Simulation summary

At the r2SCAN level, H_i at the SiO2/GaN interface for both polarities of GaN (depth 1.8 Å in amorphous SiO2 from interface 1 (Ga-polar (0001) GaN/a-SiO2), q = +1: bonded to 1 O, q = -1: bonded to 1 Si) (remark: one site in one model; one charge is only metastable; includes a wider rearrangement of the stack; the H stays a proton, with its electrons on the stack's own atoms; its depth differs with its charge; the same calculation in HSE06 missed its lab check) shows a thermodynamic charge transition level ε(+1/0) referenced to the GaN valence band maximum of 2.71 eV.

According to r²SCAN on HSE06 geometries, N(O)–V(O) in cubic yttria (defect charge 0, electron spin 1/2, point symmetry ~C1) has a total spin population on the N atoms of 0.03 electrons, a total spin population on the O atoms of 0.24 electrons and a total spin population on the Y atoms of 0.73 electrons.

According to rev-vdW-DF2, the band of the symmetric Zn-C stretch of CH3 bonded to two Zn (one mode per cell) at the reacting site after the step AlMe2* → AlMe* + Me* (earlier: AlMe3 monomer dissociates at its bond to Me) on bare a-InGaZnO4 (A_cell = 1.2 nm²) (remark: not checked against measurements; one small patch, and a learned potential made the glass; the product may have lower forms) has an infrared intensity I⊥ (per cell, field perpendicular to the surface plane) of 2.9 km/mol.

According to r2SCAN, interstitial Li at the In core of the 90° Shockley partial in InP (F-43m) (Burgers vector 1/6⟨112⟩, line along ⟨110⟩, glide plane (111), core structure: glide set, with the double-period reconstruction, one defect per 16.7 Å of line) has a nearest-neighbor distance of Li at the dislocation core, charge state +1 of 2.49 angstrom, a Loewdin partial charge of the lithium atom at the dislocation core, for overall defect charge +1 of 0.75 e, a lowest-energy site to core center distance (q = +1) of 2.7 angstrom and an excess Voronoi volume, in the undecorated dislocation core, of the lowest-energy site for defect charge +1 of -0.1 %.